| crystal | symmetry | case | theory | remark | result |
|---|---|---|---|---|---|
| low-cristobalite SiO2(101) (single-silanol coverage: 4.9 nm⁻²) | - | band of the torsion of OH bonded to Si (one mode per cell) at the reacting site before the step O-Mo(NMe2)3* → O-MoH(NMe2)2* + MeN=CH2 (earlier: Mo(NMe2)4 binds at O-H and loses NMe2 as HNMe2), cell area 1.6 nm² | r²SCAN+rVV10 | such values missed their lab check in r2SCAN+rVV10 | harmonic vibrational wavenumber ν̃ 864 cm-1; harmonic wavenumber with deuterium substituted for hydrogen 629 cm-1 |
| HfZrO4 | Pc | Y–N defect pair (Y_Hf–N_O), polar orthorhombic phase, Hf and Zr in alternate (001) planes, charge +2, at a 3-fold site of O, C1 symmetry, local vibrational mode: the only one | HSE06 at r²SCAN's lattice | its lab check passed, but had no case like this | ω_harm 999 cm-1 |
| (0001) surface of β-Si3N4 bearing 6.0 NH2 and 6.0 NH per square nanometer | - | band of the symmetric N-H stretch of weakly hydrogen-bonded NH2 bonded to Si (6 modes per cell) at the reacting site before the step N-H* + HfBr4 → N-HfBr3* + HBr, cell area 1.5 nm² | rev-vdW-DF2 | such values missed their lab check in r2SCAN+rVV10 | intensity-weighted mean harmonic frequency 3392 cm-1 |
| otherwise hydrogen-covered silicon (110) face | - | band of the rock of BH2 bonded to two Ge (mixed with the twist of BH2 bonded to two Ge; one mode per cell) at the reacting site after the step B2H6(g) → BH3* + BH3(g) (at two bonded surface atoms (bare Ge and bare Ge)), cell area 1.3 nm² | rev-vdW-DF2 | the product may have lower forms | harmonic vibrational wavenumber ν̃ 608 cm-1 |
| hydroxylated α-Al2O3(0001) surface with 15.3 bridging OH groups per nm² | - | band of the bend of OH bonded to three Al (the lower in wavenumber of 2 such; one mode per cell) at the reacting site after the step O-SiMe3* + AlMe3 → O-AlMe2* + SiMe4 (earlier: SiMe3(NMe2) binds at O-H and loses NMe2 as HNMe2), cell area 1.4 nm² | rev-vdW-DF2 | such values missed their lab check in r2SCAN+rVV10; the product may have lower forms; less sure, as it couples to atoms that were held | harmonic vibrational wavenumber ν̃ 807 cm-1 |
| clean (111) surface of rhodium | - | band of the in-plane vibration of H bonded to three Rh (the lower in wavenumber of 2 such; one mode per cell) at the reacting site before the step Et* + H* → C2H6 (earlier: C2H6 dissociates at a bond to H), cell area 1.0 nm² | DFT (PBEsol) | such values missed their lab check in r2SCAN+rVV10 | harmonic vibrational wavenumber ν̃ 781 cm-1 |
| polar orthorhombic HfO2 | Pca2_1 | N-on-O substitution (N_O), charge +2, at a 3-fold site of O, C1 symmetry, local vibrational mode: the only one, mainly a stretch of O-N | PBEsol at r²SCAN's lattice | its lab check passed, but had no case like this | ω_harm 970 cm-1 |
| amorphous InGaZnO4 surface carrying 6.9 × 10¹⁴ OH/cm² | - | band of the symmetric C-H stretch of CH3 bonded to Sn (2 modes per cell) at the reacting site after the step O-SnMe3* + H2O → O-SnMe2(OH)* + CH4 (earlier: SnMe4 binds at O-H and loses Me as CH4), cell area 1.2 nm² | DFT (PBEsol) | such values missed their lab check in r2SCAN+rVV10; one small patch, and a learned potential made the glass; another conformer than in r2SCAN+rVV10; the product may have lower forms | intensity-weighted mean harmonic frequency 2932 cm-1 |
| zinc blende CdTe | F-43m | Na–Ag defect pair (Na_Cd–Ag_Cd), charge 0, Cs symmetry, local vibrational mode: the 3rd highest of 4 found about its light atoms | HSE06 at r²SCAN's lattice | may lie within the host's longitudinal optical band | harmonic vibrational frequency (64-site supercell, single k-point) 164 cm-1 |
| hydroxylated bixbyite Y2O3(111), with 3.1 bridging OH per nm² | - | gain peak (mostly the umbrella of CH3 bonded to Si; the higher in wavenumber of 2 such) in the infrared difference spectrum (after less before, reacting groups only, field normal to the surface, 20 cm-1 line width) of the step O-H* + SiMe3(NMe2) → O-SiMe3* + HNMe2, 1.9 nm² cell | r²SCAN+rVV10 | such values missed their lab check in r2SCAN+rVV10; the product may have lower forms | harmonic vibrational wavenumber ν̃ 1274 cm-1 |
| 4H-SiC | - | O–C defect pair (O_i–C_i), 4H polytype, charge -2, C1 symmetry, local vibrational mode: the 2nd highest of 4 found about its light atoms | PBEsol at r²SCAN's lattice | - | ω_harm 1091 cm-1 |
| Ge(100)-(2×1), with one H on each dimer atom | - | band of the rock of CH3 bonded to Si (the 3rd highest in wavenumber of 3 such; one mode per cell) at the reacting site after the step Ge-H* + SiMe3(NMe2) → Ge-SiMe3* + HNMe2, 1.3 nm² cell | DFT (PBEsol) | the product may have lower forms | harmonic vibrational wavenumber ν̃ 648 cm-1 |
| C | Fd-3m | interstitial C next to interstitial H, charge 0, Cs symmetry, local vibrational mode: the highest of 7, mainly a stretch of C-H | r2SCAN meta-GGA | - | ω_harm 3793 cm-1; harmonic vibrational frequency of the deuterated defect (H → D) 2768 cm-1; harmonic vibrational wavenumber after ¹²C → ¹³C isotopic substitution of the defect's C 3784 cm-1 |
| clean (110) surface of molybdenum | - | band of the symmetric Mo-N stretch of N bonded to two C and two Mo (mixed with the motion of the slab's own bonds; one mode per cell) at the reacting site before the step NMe2* → MeN=CH2* + H* (earlier: NMe2 is adsorbed alone), cell area 1.1 nm² | rev-vdW-DF2 | such values missed their lab check in r2SCAN+rVV10 | harmonic vibrational wavenumber ν̃ 313 cm-1 |
| A-La2O3 | - | Sr–N defect pair (Sr_La–N_O), charge +3, at a 4-fold site of O, C1 but nearly Cs symmetry, local vibrational mode: the 3rd highest of 3, mostly of atoms other than the defect's N | r2SCAN meta-GGA | its lab check passed, but had no case like this | ω_harm 649 cm-1; harmonic vibrational frequency with the defect's ¹⁴N replaced by ¹⁵N 647 cm-1 |
| clean (0001) surface of ruthenium | - | band of the antisymmetric deformation of CH3 bonded to N (mixed with the umbrella of CH3 bonded to N; the higher in wavenumber of 2 such; 15 modes per cell) at the reacting site after the step Ti(NMe2)4 → Ti(NMe2)3* + NMe2*, cell area 1.0 nm² | r²SCAN+rVV10 | such values missed their lab check in r2SCAN+rVV10; the product may have lower forms | intensity-weighted mean harmonic frequency 1474 cm-1; harmonic wavenumber with deuterium substituted for hydrogen 1064 cm-1 |
| zinc-blende InP | F-43m | O on P's site next to Sn on In's site, charge 0, C3v symmetry, local vibrational mode: the 2nd highest of 2, in a phonon gap | HSE06 at r²SCAN's lattice | its lab check passed, but had no case like this | harmonic vibrational frequency (64-site supercell, single k-point) 185 cm-1 |
| AlN(10-10) surface with each top-layer Al capped by one NH2 and each top-layer N by one H | - | gain peak (mostly the scissor of NH2 bonded to Al; the higher in wavenumber of 2 such) in the infrared difference spectrum (after less before, reacting groups only, field normal to the surface, 20 cm-1 line width) of the step N-H* + N-Hf(NH2)3* → (N)2Hf(NH2)2* + NH3 (earlier: HfCl4 binds at N-H and loses Cl as HCl, then NH3 replaces the grafted group's Cl with NH2, releasing HCl (three times)), cell area 0.9 nm² | r²SCAN+rVV10 | the product may have lower forms | harmonic vibrational wavenumber ν̃ 1570 cm-1 |
| 2H-WS2 | P63/mmc | C on S's site next to a vacancy of S, 2H polytype, at the measured lattice, charge 0, C3v symmetry, local vibrational mode: the 2nd highest of 2 | DFT (PBEsol) | - | ω_harm 558 cm-1 |
| cubic GaAs | - | N–Cu defect pair (N_As–Cu_Ga), charge -2, C3v symmetry, local vibrational mode: the 2nd highest of 2 | HSE06 at r²SCAN's lattice | - | harmonic vibrational frequency (64-site supercell, single k-point) 402 cm-1 |
| hexagonal GaN | - | Si–Mn defect pair (Si_Ga–Mn_Ga), charge +1, Cs symmetry, local vibrational mode: the 3rd highest of 8 | r2SCAN meta-GGA | may lie within the host's longitudinal optical band | ω_harm 774 cm-1; wavenumber ν̃ in the harmonic approximation (Si-30 replacing Si-28 on the defect's Si site) 770 cm-1 |
| alpha-quartz GeO2 | P3_121 | H–N defect pair (H_i–N_O), charge +1, C1 symmetry, local vibrational mode: the 2nd highest of 3, a bend or wag of H across its bond to N | HSE06 at r²SCAN's lattice | - | ω_harm 1174 cm-1 |